Computed values

At the HSE06 hybrid DFT level, a Pt dopant on an In site (Pt(In)) in InAl3As4 [P-43m] (ordered alloy) shows a highest stable charge of 1 e.
According to harmonic transition-state theory on RPBE//rev-vdW-DF2, surface decomposition of AlCl2F* to AlCl2* + F* on the Al termination of NiAl(100) has a log10 of the forward rate constant in s⁻¹ (200 °C) of 8.8, a log10 of the forward rate constant in s⁻¹ (300 °C) of 9.6, a log10 of the forward rate constant in s⁻¹ (400 °C) of 10.1, a log10 of the backward rate constant in s⁻¹ (300 °C, per site at unit coverages) of 8.9 and a log10 of the reaction probability per collision from the gas (300 °C) of 0.0.
At the r2SCAN+rVV10 level, the reaction La* + 3 Cl* + CH3SH(g) → La vacancy + LaCl2(SCH3)(g) + HCl(g) at a top La atom (originally bonded to 8 Cl) on LaCl3(10-10) (1.96 nm² cell) (remark: this method missed its lab check on which materials etch) shows an overall reaction energy per atom removed of 5.79 eV.
According to rev-vdW-DF2 with spin-orbit coupling, a vertically stacked bilayer of PtSSe over ZrS2 (PtSSe ordered Se-Pt-S from below) in AbC AbC stacking (stacking notation starts at the bottom, capitals mark anions, common in-plane lattice imposed on the layers) (remark: not checked against measurements) has a valence band maximum relative to the vacuum above (at 0.41 of the way from Γ to K) of -6.441 eV, a share of the valence band maximum on layer 1 from the bottom of 2 %, a share of the valence band maximum on layer 2 from the bottom of 98 %, a conduction band minimum relative to the vacuum above (at M) of -6.159 eV, a share of the conduction band minimum on layer 1 from the bottom of 98 % and a share of the conduction band minimum on layer 2 from the bottom of 2 %.
According to r2SCAN-D4//ωB97X-D3(BJ), the protonolysis reaction BBr3(g) + (CH3)3CNH2(g) → BBr2NHC(CH3)3(g) + HBr(g) has a reaction enthalpy at 298 K of -64.9 kJ/mol.
According to LAK on r2SCAN geometries, an O atom (neighbours Ga at 1.84 Å (which has 4 O), Ga at 1.86 Å (4 O), Ga at 1.99 Å (4 O); H at 2.28 Å; 2.28 Å from the defect) at an O vacancy holding one H (charge +1; as H on metal; the missing O was bonded to 3 Ga; nearest metals Ga at 1.7 Å, Ga at 1.9 Å, Ga at 2.2 Å, In at 3.2 Å and Ga at 3.7 Å) in amorphous indium gallium oxide with an atomic In:Ga ratio of 1:2 (remark: such values missed their lab check; a learned potential made the glass; includes a lasting rearrangement of the glass) has a quadrupole coupling C_Q of ¹⁷O of 5.90 MHz and a field-gradient asymmetry η of 0.20.
At the r2SCAN+rVV10 level, bixbyite-type In2O3(111) with 6.8 HCl per nm² adsorbed on the clean surface (simulation cell with a 1.78 nm² cross-section parallel to the surface) (remark: a rebuilt layer, which a real surface needn't reach) shows a mean Bader charge before the modification (lifted surface In bonded to 3 Cl of the added atoms) of 1.91 e, a mean Bader charge after the modification (lifted surface In bonded to 3 Cl of the added atoms) of 1.73 e, a mean length of the intact back bonds to O before the modification (lifted surface In bonded to 3 Cl of the added atoms) of 2.146 Å and a mean length of the intact back bonds to O after the modification (lifted surface In bonded to 3 Cl of the added atoms) of 2.107 Å.
At the ωB97M-V/SMD//B3LYP-D4 level, the aqueous oxidation of the Si-As bond of SiH2(OH)-AsH2 (a cluster model of arsenic-doped silicon) by peracetic acid with HF (1 mol dm⁻³ preassociated etchant, 3 further water molecules treated explicitly, oxidation in more than one elementary step) (remark: this method missed its lab check) shows an electronic energy of the reactant complex relative to the separated reactants of -35.9 kJ/mol, an electronic energy of the first transition state relative to the separated reactants (Si-O forms and H transfer) of 13.0 kJ/mol, an electronic energy of the intermediate relative to the separated reactants (adduct) of 7.4 kJ/mol, an electronic energy of the second transition state relative to the separated reactants (As-O forms, Si-As breaks, O-O breaks and 2 H transfers) of 30.0 kJ/mol and an electronic energy of the product complex relative to the separated reactants of -446.3 kJ/mol.